Calculated properties

ScAg2AsS4 (space group P2/m) was studied in GGA-PBEsol, where its shear modulus (Hill average) equals 23.52 GPa, its Young's modulus (Hill average) equals 64.71 GPa, its median energy of the optical transitions equals 2.562 eV, its Poisson's ratio (Hill average) equals 0.376, its longitudinal speed of sound in a polycrystal equals 4.744 km/s and its transverse speed of sound in a polycrystal equals 2.117 km/s.
Within r²SCAN, CsGaCdCl6 (space group P312) is found to have a shear modulus (Hill average) of 6.79 GPa, a Young's modulus (Hill average) of 18.23 GPa, an elastic constant C11 of 35.45 GPa, an elastic constant C12 of 18.92 GPa and an elastic constant C13 of 12.11 GPa.
TaPd2 (space group Immm) was studied in PET-OMat-S (machine-learned potential), where its shear modulus (Hill average) equals 76.62 GPa, its Young's modulus (Hill average) equals 203.8 GPa, its Poisson's ratio (Hill average) equals 0.330, its longitudinal speed of sound in a polycrystal equals 4.691 km/s, its transverse speed of sound in a polycrystal equals 2.364 km/s and its elastic Debye temperature equals 313.9 K.
PbZn2O3 (space group Immm) was studied in GGA-PBEsol, where its shear modulus (Hill average) equals 47.38 GPa, its Young's modulus (Hill average) equals 127.4 GPa, its Poisson's ratio (Hill average) equals 0.344, its longitudinal speed of sound in a polycrystal equals 4.827 km/s and its transverse speed of sound in a polycrystal equals 2.351 km/s.
Within MACE-MPA-0 (machine-learned potential), SrZnOTe (space group P6_3mc) is found to have a shear modulus (Hill average) of 20.43 GPa, a Young's modulus (Hill average) of 52.76 GPa, an elastic constant C11 of 82.53 GPa, an elastic constant C12 of 33.75 GPa, an elastic constant C13 of 22.83 GPa and an elastic constant C33 of 62.30 GPa.
BeZn3Te4 (space group I-42m) was studied in r²SCAN, where its shear modulus (Hill average) equals 29.29 GPa, its Young's modulus (Hill average) equals 74.05 GPa, its elastic constant C11 equals 78.80 GPa, its elastic constant C12 equals 39.22 GPa and its elastic constant C13 equals 39.24 GPa.
ordered Sn0.5Ge0.5S (space group P4/mmm) was studied in rVV10, where its shear modulus (Hill average) equals 33.23 GPa, its Young's modulus (Hill average) equals 83.75 GPa, its elastic constant C11 equals 99.51 GPa, its elastic constant C12 equals 57.92 GPa, its elastic constant C13 equals 17.56 GPa and its elastic constant C33 equals 139.0 GPa.
H8Zn3P2O12 (space group P2_1/c) was studied in CHGNet 0.3.0 (machine-learned potential), where its shear modulus (Hill average) equals 19.27 GPa, its Young's modulus (Hill average) equals 50.13 GPa, its Poisson's ratio (Hill average) equals 0.301, its longitudinal speed of sound in a polycrystal equals 4.615 km/s, its transverse speed of sound in a polycrystal equals 2.463 km/s and its elastic Debye temperature equals 385.7 K.
Within DFT-LDA, SiH4 (silane) (space group I-43m) is found to have a shear modulus (Hill average) of 3.49 GPa, a Young's modulus (Hill average) of 9.17 GPa, an elastic constant C11 of 8.64 GPa, an elastic constant C12 of 7.96 GPa and an elastic constant C44 of 10.07 GPa.
KAg2TlSe2 (space group P-3m1) was studied in PET-OMat-S (machine-learned potential), where its shear modulus (Hill average) equals 13.52 GPa, its Young's modulus (Hill average) equals 34.96 GPa, its elastic constant C11 equals 67.42 GPa, its elastic constant C12 equals 33.92 GPa, its elastic constant C13 equals 14.81 GPa and its elastic constant C33 equals 27.29 GPa.
HfNbCSi (space group P-3m1) was studied in PET-OMAD-S (machine-learned potential), where its shear modulus (Hill average) equals 100.3 GPa, its Young's modulus (Hill average) equals 253.0 GPa, its elastic constant C11 equals 271.8 GPa, its elastic constant C12 equals 108.4 GPa, its elastic constant C13 equals 137.6 GPa and its elastic constant C33 equals 284.9 GPa.
SrPb5Te6 (space group C2/m) was studied in PET-MAD-S 1.6 (machine-learned potential), where its shear modulus (Hill average) equals 20.37 GPa, its Young's modulus (Hill average) equals 52.03 GPa, its Poisson's ratio (Hill average) equals 0.277, its longitudinal speed of sound in a polycrystal equals 2.995 km/s, its transverse speed of sound in a polycrystal equals 1.663 km/s and its elastic Debye temperature equals 167.8 K.
Within PET-MAD-S 1.6 (machine-learned potential), Ag2CuAl3 (space group P3m1) is found to have a shear modulus (Hill average) of 30.05 GPa, a Young's modulus (Hill average) of 81.78 GPa, an elastic constant C11 of 138.5 GPa, an elastic constant C12 of 76.18 GPa, an elastic constant C13 of 71.77 GPa and an elastic constant C33 of 168.2 GPa.
Within PET-OMat-S (machine-learned potential), BaCo2Si2 (space group I4/mmm) is found to have a shear modulus (Hill average) of 48.77 GPa, a Young's modulus (Hill average) of 120.2 GPa, an elastic constant C11 of 154.0 GPa, an elastic constant C12 of 50.65 GPa, an elastic constant C13 of 45.12 GPa and an elastic constant C33 of 100.3 GPa.
Within PET-OMat-S (machine-learned potential), Ca3PbSe4 (space group Imma) is found to have a shear modulus (Hill average) of 29.59 GPa, a Young's modulus (Hill average) of 73.62 GPa, a highest zone-centre vibration of the computed cell of 193.6 cm⁻¹, an energy relative to the P4/mmm order of -1.079 meV/atom, a Poisson's ratio (Hill average) of 0.244 and a longitudinal speed of sound in a polycrystal of 4.244 km/s.
Within PET-OMat-S (machine-learned potential), Mg2PbSnS4 (space group P2/m) is found to have a shear modulus (Hill average) of 32.68 GPa, a Young's modulus (Hill average) of 83.27 GPa, a Poisson's ratio (Hill average) of 0.274, a longitudinal speed of sound in a polycrystal of 4.697 km/s, a transverse speed of sound in a polycrystal of 2.621 km/s and an elastic Debye temperature of 310.4 K.